According to r²SCAN + SOC, positive charge carriers (holes) in AlInSe2 (C2/c) (remark: The undoped crystal's own electrons and holes change the coefficient by 10 μV/K or more up to 10¹⁸ per cm³ at 600 K and up to 10¹⁹ at 900 K, and the second set's often at heavier doping and lower temperature too. Those values, of which some even have their sign reversed, hang on the gap, and on giving electrons and holes the same relaxation time. r2SCAN usually makes a gap too narrow. HSE06 gives these bands a gap of 0.56 eV) has a S at carrier concentration 1e+18 cm⁻³ and T = 900 K of -41 μV K⁻¹, a S at carrier concentration 1e+19 cm⁻³ and T = 900 K of 221 μV K⁻¹, a S at carrier concentration 1e+20 cm⁻³ and T = 900 K of 222 μV K⁻¹ and a S at carrier concentration 1e+21 cm⁻³ and T = 900 K of 87 μV K⁻¹. According to r²SCAN+U and HSE06, NiMg2O3 (C2/m) has an optical dielectric constant of 3.51, an ionic dielectric constant of 6.53, a refr. index of 1.87, a refractive index anisotropy (Δn) of 0.010, a sub-bandgap reflectance of 0.092 and an optical polarizability of 6.02 Å³ per formula unit.